{"compound": "a-Al2O3-coated a-InGaZnO4", "system": "O vacancy with 2 N in place of 2 O beside it (charge +6; 0.1 Å into the amorphous Al2O3 from the interface; nearest its centre are N at 0.4 Å, N at 0.9 Å and Al at 2.3 Å) in a stack", "method": "PBEsol on HSE06 geometries", "remark": "atoms' shifts narrowly missed their lab check; one small model of the interface; includes a wider rearrangement of the stack; an unsure alignment; atoms move off their sites", "Al 2p ΔBE due to the defect (initial state, single atom, r = 3.6 Å from the defect centre) [eV]": 1.70, "Al 2p ΔBE due to the defect (initial state, single atom, r = 3.7 Å from the defect centre) [eV]": 1.11, "Zn 2p ΔBE due to the defect (initial state, single atom, r = 3.7 Å from the defect centre) [eV]": 1.00, "O 1s ΔBE due to the defect (initial state, single atom, r = 3.7 Å from the defect centre) [eV]": 1.01, "O 1s ΔBE due to the defect (initial state, single atom, r = 3.8 Å from the defect centre) [eV]": 0.61, "Ga 2p ΔBE due to the defect (initial state, single atom, r = 3.9 Å from the defect centre) [eV]": 0.94}